Crystal	Symmetry	System	Method	Remark	Result
rock-salt ScS	Fm-3m	Bi substituting for Sc, 1 in 27	r²SCAN	doubtful: a label or description may not fit the structure that was computed	mean dopant–neighbour distance over the 6 closest atoms 3.028 Å
aluminium tetraoxycarbide	Cmc2₁, #36	Nb atom occupying an Al lattice site (site 3 of 3), 6.25% Nb	PBEsol	-	total magnetization of the cell 2 Bohr magnetons
WCu₄Al₃(110) slab	P4/mmm, #123	7.8 Å film	HSE06	doubtful: it includes the strain energy of another functional's geometry	specific surface energy 1.3 J m⁻²
HfNb₂Te₆	C2/m, #12	-	r2SCAN+rVV10	-	DOS within ~0.2 eV of E_F 0.508 states/eV per atom
Cs2PdTe2	Immm	(100) surface, 4.1 Å film	r2SCAN+rVV10	-	ionisation energy 3.5 eV
B5N4P	I-4	-	PBEsol	-	reciprocal of the direction-averaged inverse hole effective mass 0.574 m₀; polycrystalline shear modulus in the Voigt-Reuss-Hill approximation 292.1 GPa; Young's modulus (Voigt–Reuss–Hill average) 666.0 GPa; elastic tensor component C11 660.5 GPa; elastic tensor component C12 109.9 GPa
Ba2SrSi3O9	R-3m	-	rigid-ion Morse (force field)	-	elastic Debye temperature θ_D 507.0 K
InAl₂Sb₃	Pm, #6	neutral In vacancy (site 1 of 2), 24-atom cell, from the pure elements	HSE06	doubtful: it includes the strain energy of another functional's geometry	formation energy 3.1 eV
CaZrIr₂Al(100) slab	I4̄m2, #119	4.2 Å film	r2SCAN+SOC	doubtful: it includes the strain energy of another functional's geometry	specific surface energy 1.4 J m⁻²
Pt₅PdSe₁₂	C2/m, #12	neutral Pt vacancy (site 2 of 3), 36-atom cell, from the pure elements	LDA	doubtful: it includes the strain energy of another functional's geometry	formation energy 2.9 eV
Ga₄TeSe₂S	P2/m, #10	-	PET-MAD-S 1.6+D3(BJ) (machine-learned potential)	-	bulk modulus 31 GPa
SbBO₃	-	P atom occupying a Sb lattice site in a sheet, 1 in 6	HSE06	-	a-axis lattice constant 4.930 Å; unit-cell parameter b 4.777 Å; separation of the outermost nuclei along the surface normal 3.828 Å; mean dopant–neighbour distance over the 3 closest atoms 1.642 Å; areal strain based on area per atom 2.607 %